Calculated properties

ordered PtGe₀.₅Si₀.₅ (space group Pmma); PBEsol (remark: doubtful: it includes the strain energy of another functional's geometry); formation energy: -0.52 eV/atom
tantalum vanadium sulfide TaVS₅ (space group Pm); LDA; formation energy: -0.83 eV/atom
ScAlO₃ (scandium aluminate) (space group C2/m); MACE-MPA-0 (machine-learned potential); formation energy: -3.43 eV/atom
HfZr3N4 (space group Pm-3m); LDA; formation energy: -2.41 eV/atom
Mn2Fe5PtB4 (space group Pm); LDA; formation energy: -0.35 eV/atom
cobalt nickel silicide Co₃Ni₂Si₁₀ (space group R-3m); PET-OMat-S (machine-learned potential); formation energy: -0.43 eV/atom
Ti₁₂In₂TlSn intermetallic (space group P-6m2); LDA (remark: doubtful: it includes the strain energy of another functional's geometry); formation energy: -0.19 eV/atom
GeO₂ (germanium oxide) (space group P6₃/mmc); LDA (remark: doubtful: it includes the strain energy of another functional's geometry); formation energy: -1.68 eV/atom [experiment: GeO2 (phase not stated): formation enthalpy = -580 kJ/mol (298 K)]
Co1 Ge2 Pt1 Si2 (space group R-3m); SevenNet-l3i5 (machine-learned potential); formation energy: -0.34 eV/atom
C1 N1 Ta1 V1 (space group R3m); LAK; formation energy: -0.83 eV/atom
Al1 B2 N3 (space group Amm2); revPBE (remark: doubtful: it includes the strain energy of another functional's geometry); formation energy: -0.94 eV/atom
scandium lead tantalum oxide ScPb₂TaO₆ (space group Pmm2); PBE; formation energy: -2.36 eV/atom
Al1 B1 N4 Y2 (space group Cm); PET-OMAD-S (machine-learned potential); formation energy: -1.16 eV/atom
In2AsSb (space group P3m1); PET-MAD-S 1.6 (machine-learned potential); formation energy: -0.27 eV/atom
Fe₂CoNi intermetallic (space group R3m); PBE; formation energy: 0.05 eV/atom
Ni6SbTe2 (space group I4mm); PET-OMat-S (machine-learned potential); formation energy: -0.16 eV/atom
As1 C1 Nb1 W1 (space group Pmma); PBE (remark: doubtful: it includes the strain energy of another functional's geometry); formation energy: -0.03 eV/atom
ordered MoS₁.₅Se₀.₅, 2D sheet; PET-OMat-S (machine-learned potential); formation energy: -0.84 eV/atom
vanadium tantalum oxide VTaO₄ (space group P-4m2); PBE; formation energy: -2.45 eV/atom
ordered Mg₀.₂Zn₀.₈S (space group R3m); PBE+D3 (remark: doubtful: it includes the strain energy of another functional's geometry); formation energy: -1.00 eV/atom
B2 N1 P1 (space group P-6m2); r2SCAN+rVV10; formation energy: 0.09 eV/atom
potassium gadolinium cadmium antimonide K₂GdCdSb₂ (space group Pmc2₁); PBE+U; formation energy: -0.49 eV/atom
MnFePd intermetallic (space group P3m1); LDA; formation energy: 0.08 eV/atom
Al4 As2 P1 Sb1 (space group Pmm2); PET-MAD-S 1.6 (machine-learned potential); formation energy: -0.52 eV/atom
gadolinium lutetium oxide GdLuO₃ (space group P3m1); MACE-MPA-0 (machine-learned potential); formation energy: -3.66 eV/atom
zinc-blende gallium bismuthide; PBE+SOC; formation energy: 0.02 eV/atom
FeMnPtNi intermetallic (space group P2/m); PBE (remark: not the ground state; doubtful); formation energy: -0.06 eV/atom
lithium lead hafnium selenide Li₂PbHfSe₄ (space group Pmm2); PBEsol; formation energy: -1.03 eV/atom
TaAl intermetallic (space group P4/mmm); PET-OMAD-S (machine-learned potential); formation energy: -0.23 eV/atom [experiment: TaAl (phase not stated): formation enthalpy = -19.2 kcal/mol, or -0.416 eV/atom (298 K)]
copper arsenide Cu₂As (space group P4/nmm); LDA (remark: doubtful: it includes the strain energy of another functional's geometry); formation energy: 0.01 eV/atom
RhCuAl intermetallic (space group Pmmm); PBE (remark: doubtful: it includes the strain energy of another functional's geometry); formation energy: 0.14 eV/atom
lanthanum silver antimonide LaAgSb₂ (space group P4/nmm); PBE; formation energy: -0.73 eV/atom